Relaxed structures from a DFT study of Cu on Ge's site at the Lomer edge dislocation in Ge (Fd-3m)

They can include metastable forms and reference structures, such as a clean host or a free molecule. Learned potentials proposed many of the starting structures, and made any amorphous part.

The defect in the dipole's cell (CuGe559, charge -1), relaxed in r2SCAN:
560
Lattice="19.962 -20.1924 -2.0262 19.9653 20.1924 1.9898 0 0 16.0607" pbc="T T T"
Ge 30.609 -4.689 -0.231
Ge 26.428 -4.942 -0.055
Ge 34.792 -4.944 -0.055
Ge 20.049 -18.037 -0.018
Ge 22.152 -16.592 -0.021
Ge 18.175 -16.544 -0.016
Ge 20.502 -12.268 -0.021
Ge 24.508 -12.27 -0.025
Ge 16.598 -12.211 -0.017
Ge 12.661 -12.089 -0.014
Ge 10.646 -10.768 -0.009
Ge 14.67 -10.768 -0.016
Ge 18.571 -10.791 -0.02
Ge 22.508 -10.814 -0.026
Ge 26.57 -10.841 -0.029
Ge 8.64 -6.778 -0.006
Ge 12.639 -6.777 -0.012
Ge 16.522 -6.61 -0.018
Ge 20.405 -6.483 -0.026
Ge 24.451 -6.433 -0.033
Ge 28.608 -6.277 -0.03
Ge 32.612 -6.277 -0.027
Ge 10.641 -5.482 -0.009
Ge 6.774 -5.272 -0.004
Ge 14.509 -5.27 -0.014
Ge 18.362 -5.055 -0.023
Ge 22.35 -5.026 -0.03
Ge 9.393 -1.316 -0.008
Ge 11.887 -1.316 -0.009
Ge 5.634 -0.825 -0.001
Ge 15.646 -0.823 -0.018
Ge 1.602 -0.745 0.001
Ge 19.684 -0.744 -0.023
Ge 23.735 -0.686 -0.033
Ge 37.487 -0.684 -0.039
Ge 30.615 -3.275 1.903
Ge 28.267 -1.955 1.948
Ge 32.958 -1.956 1.948
Ge 19.675 -19.445 1.989
Ge 22.339 -15.159 1.987
Ge 18.367 -15.129 1.991
Ge 20.402 -13.694 1.987
Ge 24.426 -13.737 1.983
Ge 16.525 -13.582 1.991
Ge 10.641 -9.431 1.998
Ge 14.666 -9.427 1.992
Ge 18.571 -9.396 1.987
Ge 22.514 -9.36 1.98
Ge 26.581 -9.34 1.981
Ge 30.609 -9.325 1.977
Ge 8.626 -8.11 2.002
Ge 12.66 -8.109 1.996
Ge 16.597 -7.981 1.99
Ge 20.5 -7.913 1.982
Ge 24.514 -7.908 1.974
Ge 28.582 -7.816 1.961
Ge 10.64 -4.179 1.998
Ge 6.862 -3.908 2.002
Ge 14.417 -3.908 1.994
Ge 18.172 -3.637 1.983
Ge 22.167 -3.59 1.976
Ge 26.295 -3.487 1.961
Ge 34.927 -3.489 1.962
Ge 8.866 -2.606 2
Ge 12.414 -2.606 1.999
Ge 5.184 -2.223 2.006
Ge 16.097 -2.22 1.99
Ge 20.057 -2.152 1.985
Ge 24.092 -2.106 1.976
Ge 37.13 -2.107 1.967
Ge 8.274 1.97 2.002
Ge 13.01 1.97 1.995
Ge 4.107 2.111 2.007
Ge 17.18 2.11 1.99
Ge 21.205 2.153 1.984
Ge 25.148 2.221 1.978
Ge 36.077 2.224 1.973
Ge 28.842 2.594 1.961
Ge 32.387 2.594 1.969
Ge 10.64 3.242 1.998
Ge 6.302 3.496 2.002
Ge 14.982 3.494 1.995
Ge 19.101 3.597 1.993
Ge 23.084 3.645 1.993
Ge 26.84 3.9 1.982
Ge 34.389 3.901 1.975
Ge 30.615 4.17 1.975
Ge 8.624 7.835 1.998
Ge 12.667 7.833 1.997
Ge 16.745 7.92 1.996
Ge 20.751 7.921 1.992
Ge 24.655 7.978 1.985
Ge 28.592 8.103 1.982
Ge 10.645 9.348 1.992
Ge 14.681 9.349 1.995
Ge 18.744 9.374 1.995
Ge 22.683 9.397 1.99
Ge 26.586 9.422 1.988
Ge 24.726 13.581 1.988
Ge 20.847 13.704 1.993
Ge 16.805 13.755 1.994
Ge 22.889 15.132 1.991
Ge 18.905 15.162 1.99
Ge 20.046 -18.039 3.998
Ge 22.149 -16.594 3.993
Ge 18.171 -16.548 3.997
Ge 20.503 -12.266 3.994
Ge 24.506 -12.272 3.992
Ge 16.597 -12.211 3.999
Ge 12.66 -12.09 4.003
Ge 10.646 -10.768 4.007
Ge 14.669 -10.769 4
Ge 18.57 -10.791 3.995
Ge 22.509 -10.813 3.989
Ge 26.57 -10.845 3.988
Ge 8.64 -6.777 4.01
Ge 12.64 -6.776 4.003
Ge 16.523 -6.609 3.997
Ge 20.406 -6.484 3.989
Ge 24.444 -6.442 3.983
Ge 28.571 -6.306 3.977
Ge 32.65 -6.308 3.977
Ge 10.64 -5.482 4.006
Ge 6.773 -5.271 4.01
Ge 14.51 -5.27 4.002
Ge 18.363 -5.055 3.993
Ge 22.35 -5.025 3.986
Ge 26.416 -4.944 3.978
Ge 34.804 -4.947 3.976
Ge 30.611 -4.76 3.958
Ge 9.393 -1.316 4.007
Ge 11.887 -1.316 4.006
Ge 5.631 -0.826 4.014
Ge 15.648 -0.824 3.997
Ge 1.598 -0.748 4.016
Ge 19.687 -0.746 3.992
Ge 23.737 -0.692 3.985
Ge 37.485 -0.693 3.978
Ge 27.841 -0.559 3.97
Ge 33.386 -0.561 3.971
Ge 7.861 0.552 4.01
Ge 13.42 0.552 4.002
Ge 3.756 0.692 4.014
Ge 17.529 0.692 3.998
Ge 21.58 0.746 3.994
Ge 25.617 0.829 3.987
Ge 35.611 0.828 3.979
Ge 29.367 1.317 3.98
Ge 31.862 1.316 3.985
Ge 10.643 4.778 4.006
Ge 6.438 4.959 4.009
Ge 14.85 4.957 4.003
Ge 18.913 5.031 3.999
Ge 22.887 5.059 3.997
Ge 26.744 5.264 3.986
Ge 34.479 5.266 3.982
Ge 30.612 5.473 3.983
Ge 8.593 6.313 4.005
Ge 12.693 6.312 4.003
Ge 16.824 6.452 4.003
Ge 20.852 6.494 4.002
Ge 24.733 6.607 3.994
Ge 28.615 6.771 3.991
Ge 32.612 6.772 3.984
Ge 14.674 10.849 4.006
Ge 18.74 10.827 4.002
Ge 22.681 10.793 3.997
Ge 26.583 10.763 3.994
Ge 24.656 12.208 3.996
Ge 16.74 12.28 3.998
Ge 20.753 12.274 3.999
Ge 12.673 12.375 3.987
Ge 19.086 16.598 3.999
Ge 23.074 16.551 3.999
Ge 21.195 18.037 3.997
Ge 19.675 -19.446 6.007
Ge 22.337 -15.162 6.002
Ge 18.366 -15.129 6.003
Ge 20.401 -13.694 6
Ge 24.423 -13.741 5.998
Ge 16.525 -13.582 6.007
Ge 10.641 -9.43 6.014
Ge 14.666 -9.427 6.006
Ge 18.572 -9.395 6.003
Ge 22.514 -9.361 5.997
Ge 26.579 -9.339 5.995
Ge 30.609 -9.33 5.994
Ge 8.626 -8.11 6.018
Ge 12.66 -8.108 6.011
Ge 16.597 -7.981 6.005
Ge 20.501 -7.913 5.999
Ge 24.513 -7.908 5.995
Ge 28.586 -7.815 5.994
Ge 10.64 -4.179 6.014
Ge 6.862 -3.909 6.018
Ge 14.418 -3.908 6.009
Ge 18.173 -3.637 5.999
Ge 22.167 -3.593 5.995
Ge 26.287 -3.491 5.993
Ge 34.936 -3.494 5.993
Ge 30.614 -3.25 5.992
Ge 8.866 -2.605 6.015
Ge 12.414 -2.606 6.014
Ge 5.184 -2.223 6.021
Ge 16.098 -2.22 6.006
Ge 20.058 -2.152 6.002
Ge 24.088 -2.104 5.998
Ge 37.134 -2.107 5.989
Ge 28.257 -1.959 5.994
Ge 32.968 -1.96 5.994
Ge 8.272 1.969 6.017
Ge 13.011 1.969 6.01
Ge 4.104 2.11 6.022
Ge 17.182 2.11 6.005
Ge 21.207 2.152 6.001
Ge 25.159 2.218 5.997
Ge 36.066 2.219 5.991
Ge 28.841 2.601 5.99
Ge 32.387 2.601 5.998
Ge 10.64 3.24 6.013
Ge 6.301 3.495 6.017
Ge 14.983 3.493 6.01
Ge 19.103 3.595 6.008
Ge 23.089 3.64 6.005
Ge 26.841 3.906 5.998
Ge 34.389 3.907 5.992
Ge 30.615 4.176 5.995
Ge 8.623 7.831 6.014
Ge 12.667 7.83 6.012
Ge 16.746 7.917 6.012
Ge 20.751 7.922 6.007
Ge 24.656 7.978 6.001
Ge 28.593 8.101 5.998
Ge 10.645 9.343 6.009
Ge 14.681 9.345 6.011
Ge 18.743 9.374 6.009
Ge 22.684 9.397 6.005
Ge 26.587 9.421 6.003
Ge 24.725 13.58 6.003
Ge 16.813 13.745 6.009
Ge 20.846 13.702 6.008
Ge 22.887 15.132 6.006
Ge 18.905 15.162 6.006
Ge 20.047 -18.039 8.016
Ge 22.149 -16.595 8.009
Ge 18.174 -16.544 8.009
Ge 20.501 -12.268 8.009
Ge 24.506 -12.272 8.003
Ge 16.598 -12.21 8.015
Ge 12.661 -12.089 8.018
Ge 10.645 -10.768 8.022
Ge 14.669 -10.768 8.014
Ge 18.57 -10.791 8.01
Ge 22.508 -10.815 8.005
Ge 26.57 -10.846 8.002
Ge 8.64 -6.778 8.025
Ge 12.64 -6.776 8.018
Ge 16.523 -6.609 8.012
Ge 20.406 -6.484 8.006
Ge 24.445 -6.442 8.004
Ge 28.571 -6.306 8.009
Ge 32.65 -6.308 8.01
Ge 10.64 -5.482 8.022
Ge 6.773 -5.272 8.026
Ge 14.51 -5.27 8.017
Ge 18.364 -5.055 8.009
Ge 22.35 -5.025 8.007
Ge 26.416 -4.944 8.011
Ge 34.804 -4.947 8.009
Ge 30.611 -4.76 8.026
Ge 9.393 -1.316 8.022
Ge 11.887 -1.316 8.021
Ge 5.631 -0.826 8.029
Ge 15.648 -0.823 8.013
Ge 1.598 -0.748 8.033
Ge 19.687 -0.745 8.009
Ge 23.737 -0.691 8.009
Ge 37.485 -0.694 8.002
Ge 27.842 -0.56 8.016
Ge 33.385 -0.561 8.017
Ge 7.86 0.552 8.025
Ge 13.42 0.552 8.017
Ge 3.755 0.691 8.03
Ge 17.529 0.692 8.013
Ge 21.579 0.747 8.012
Ge 25.617 0.828 8.01
Ge 35.611 0.828 8.002
Ge 29.367 1.317 8.003
Ge 31.862 1.316 8.009
Ge 10.643 4.776 8.021
Ge 6.437 4.958 8.024
Ge 14.85 4.956 8.018
Ge 18.914 5.029 8.014
Ge 22.888 5.058 8.009
Ge 26.744 5.264 8.006
Ge 34.479 5.266 8.003
Ge 30.612 5.472 8.006
Ge 8.593 6.311 8.021
Ge 12.693 6.309 8.019
Ge 16.826 6.449 8.017
Ge 20.852 6.493 8.014
Ge 24.733 6.606 8.01
Ge 28.615 6.77 8.008
Ge 32.612 6.771 8.001
Ge 14.676 10.85 8.019
Ge 18.74 10.826 8.018
Ge 22.681 10.793 8.012
Ge 26.583 10.763 8.009
Ge 24.655 12.208 8.011
Ge 16.741 12.28 8.019
Ge 20.752 12.274 8.016
Ge 12.669 12.376 8.019
Ge 19.088 16.594 8.017
Ge 23.074 16.55 8.015
Ge 21.195 18.037 8.013
Ge 19.676 -19.447 10.022
Ge 22.339 -15.159 10.017
Ge 18.366 -15.131 10.02
Ge 20.401 -13.695 10.016
Ge 24.426 -13.737 10.012
Ge 16.525 -13.583 10.022
Ge 10.641 -9.43 10.028
Ge 14.666 -9.426 10.021
Ge 18.572 -9.395 10.018
Ge 22.514 -9.36 10.012
Ge 26.579 -9.342 10.007
Ge 30.608 -9.326 10.01
Ge 8.625 -8.11 10.033
Ge 12.659 -8.108 10.026
Ge 16.596 -7.981 10.02
Ge 20.5 -7.913 10.015
Ge 24.514 -7.909 10.015
Ge 28.58 -7.819 10.025
Ge 10.64 -4.179 10.029
Ge 6.863 -3.909 10.033
Ge 14.418 -3.907 10.024
Ge 18.173 -3.637 10.015
Ge 22.168 -3.589 10.013
Ge 26.296 -3.486 10.024
Ge 34.928 -3.49 10.025
Ge 8.866 -2.606 10.03
Ge 12.414 -2.606 10.029
Ge 5.184 -2.223 10.037
Ge 16.098 -2.22 10.021
Ge 20.058 -2.153 10.018
Ge 24.092 -2.105 10.021
Ge 37.13 -2.109 10.012
Ge 28.269 -1.955 10.041
Ge 32.958 -1.957 10.041
Ge 8.273 1.969 10.033
Ge 13.01 1.969 10.025
Ge 4.105 2.11 10.037
Ge 17.18 2.11 10.02
Ge 21.204 2.154 10.018
Ge 25.149 2.22 10.016
Ge 36.076 2.223 10.01
Ge 28.841 2.593 10.019
Ge 32.387 2.593 10.027
Ge 10.639 3.24 10.028
Ge 6.301 3.495 10.032
Ge 14.981 3.493 10.025
Ge 19.1 3.596 10.023
Ge 23.084 3.644 10.017
Ge 26.84 3.9 10.015
Ge 34.389 3.901 10.008
Ge 30.615 4.169 10.016
Ge 8.623 7.831 10.028
Ge 12.667 7.83 10.026
Ge 16.746 7.916 10.023
Ge 20.752 7.92 10.022
Ge 24.656 7.978 10.016
Ge 28.592 8.102 10.014
Ge 10.645 9.342 10.031
Ge 14.681 9.344 10.026
Ge 18.744 9.373 10.026
Ge 22.683 9.397 10.02
Ge 26.585 9.421 10.018
Ge 24.726 13.58 10.019
Ge 16.813 13.745 10.03
Ge 20.847 13.702 10.025
Ge 22.888 15.133 10.023
Ge 18.905 15.162 10.027
Ge 30.614 -3.277 10.082
Ge 20.049 -18.037 12.029
Ge 22.152 -16.593 12.024
Ge 18.172 -16.547 12.027
Ge 20.502 -12.268 12.024
Ge 24.507 -12.27 12.02
Ge 16.598 -12.211 12.029
Ge 12.661 -12.089 12.032
Ge 10.645 -10.769 12.037
Ge 14.67 -10.768 12.029
Ge 18.57 -10.791 12.025
Ge 22.508 -10.814 12.02
Ge 26.57 -10.842 12.019
Ge 8.64 -6.778 12.039
Ge 12.639 -6.776 12.033
Ge 16.522 -6.609 12.027
Ge 20.405 -6.483 12.02
Ge 24.451 -6.433 12.019
Ge 28.607 -6.279 12.012
Ge 32.613 -6.279 12.014
Ge 10.64 -5.482 12.037
Ge 6.773 -5.272 12.041
Ge 14.509 -5.27 12.032
Ge 18.362 -5.055 12.024
Ge 22.35 -5.026 12.023
Ge 26.427 -4.943 12.042
Ge 34.792 -4.945 12.042
Ge 9.393 -1.317 12.038
Ge 11.886 -1.316 12.037
Ge 5.633 -0.825 12.045
Ge 15.646 -0.823 12.028
Ge 1.602 -0.746 12.048
Ge 19.683 -0.743 12.023
Ge 23.735 -0.682 12.025
Ge 37.487 -0.687 12.019
Ge 7.861 0.552 12.041
Ge 13.418 0.553 12.032
Ge 3.757 0.691 12.045
Ge 17.526 0.692 12.028
Ge 21.576 0.746 12.026
Ge 25.622 0.831 12.018
Ge 35.608 0.83 12.009
Ge 29.364 1.286 12.02
Ge 31.866 1.285 12.026
Ge 10.643 4.778 12.036
Ge 6.438 4.959 12.039
Ge 14.849 4.957 12.033
Ge 18.912 5.031 12.029
Ge 22.887 5.057 12.027
Ge 26.743 5.261 12.021
Ge 34.48 5.264 12.018
Ge 30.612 5.476 12.019
Ge 8.593 6.313 12.038
Ge 12.693 6.311 12.035
Ge 16.823 6.452 12.033
Ge 20.852 6.492 12.03
Ge 24.732 6.605 12.025
Ge 28.613 6.77 12.022
Ge 32.613 6.771 12.015
Ge 14.675 10.849 12.032
Ge 18.74 10.827 12.034
Ge 22.681 10.793 12.027
Ge 26.583 10.763 12.024
Ge 24.655 12.208 12.027
Ge 16.74 12.28 12.04
Ge 20.752 12.274 12.032
Ge 19.087 16.597 12.036
Ge 23.075 16.551 12.031
Ge 21.195 18.037 12.03
Ge 27.815 -0.583 12.081
Ge 33.412 -0.582 12.082
Ge 12.673 12.373 12.052
Ge 30.608 -4.695 12.212
Ge 19.678 -19.446 14.036
Ge 22.34 -15.158 14.032
Ge 18.367 -15.131 14.035
Ge 20.401 -13.695 14.032
Ge 24.426 -13.737 14.028
Ge 16.525 -13.583 14.036
Ge 10.641 -9.431 14.043
Ge 14.666 -9.427 14.037
Ge 18.572 -9.395 14.033
Ge 22.514 -9.36 14.027
Ge 26.583 -9.336 14.025
Ge 30.609 -9.313 14.024
Ge 8.625 -8.11 14.048
Ge 12.66 -8.108 14.041
Ge 16.597 -7.981 14.035
Ge 20.5 -7.913 14.029
Ge 24.514 -7.908 14.025
Ge 28.578 -7.803 14.023
Ge 10.64 -4.179 14.044
Ge 6.864 -3.908 14.048
Ge 14.416 -3.908 14.039
Ge 18.168 -3.636 14.03
Ge 22.161 -3.585 14.025
Ge 26.317 -3.428 14.021
Ge 34.907 -3.43 14.025
Cu 30.618 -3.138 14.017
Ge 8.867 -2.606 14.045
Ge 12.414 -2.606 14.044
Ge 16.095 -2.22 14.036
Ge 20.052 -2.153 14.031
Ge 24.089 -2.113 14.027
Ge 37.133 -2.115 14.021
Ge 28.396 -2.044 14.024
Ge 32.833 -2.04 14.025
Ge 8.273 1.97 14.048
Ge 13.01 1.97 14.04
Ge 17.18 2.111 14.035
Ge 21.204 2.154 14.031
Ge 25.149 2.216 14.029
Ge 36.075 2.218 14.021
Ge 28.846 2.593 14.021
Ge 32.382 2.593 14.029
Ge 10.64 3.241 14.044
Ge 6.302 3.496 14.047
Ge 14.982 3.494 14.041
Ge 19.1 3.596 14.038
Ge 23.087 3.641 14.035
Ge 26.842 3.896 14.029
Ge 34.387 3.897 14.022
Ge 30.615 4.173 14.026
Ge 8.623 7.834 14.044
Ge 12.666 7.833 14.042
Ge 16.744 7.919 14.04
Ge 20.751 7.92 14.037
Ge 24.655 7.978 14.031
Ge 28.591 8.102 14.028
Ge 10.644 9.348 14.048
Ge 14.68 9.349 14.043
Ge 18.743 9.373 14.041
Ge 22.683 9.397 14.035
Ge 26.585 9.421 14.033
Ge 24.726 13.58 14.034
Ge 20.847 13.703 14.04
Ge 16.805 13.755 14.045
Ge 22.888 15.132 14.038
Ge 18.905 15.162 14.044
Ge 5.187 -2.223 14.052
Ge 4.107 2.111 14.052
Ge 27.816 -0.584 15.964
Ge 33.414 -0.582 15.968
Ge 13.419 0.553 16.047
Ge 17.527 0.692 16.043
Ge 21.579 0.745 16.04
Ge 25.621 0.83 16.041
Ge 35.608 0.832 16.033
Ge 29.364 1.285 16.025
Ge 31.867 1.284 16.03
Ge 14.849 4.958 16.048
Ge 18.912 5.031 16.044
Ge 22.887 5.058 16.041
Ge 26.743 5.262 16.032
Ge 34.48 5.264 16.028
Ge 30.612 5.476 16.031
Ge 12.693 6.313 16.05
Ge 16.823 6.452 16.049
Ge 20.852 6.493 16.046
Ge 24.733 6.605 16.039
Ge 28.613 6.77 16.037
Ge 32.614 6.771 16.03
Ge 18.739 10.828 16.048
Ge 22.68 10.793 16.042
Ge 26.582 10.763 16.039
Ge 14.671 10.854 16.05
Ge 24.655 12.208 16.042
Ge 16.74 12.281 16.05
Ge 20.752 12.274 16.046
Ge 19.093 16.603 16.048
Ge 23.079 16.552 16.045
Ge 21.201 18.037 16.045
Ge 7.862 0.553 16.056
Ge 3.758 0.692 16.06
Ge 10.643 4.779 16.051
Ge 6.439 4.959 16.055
Ge 8.593 6.314 16.052
Ge 12.676 12.389 16.05
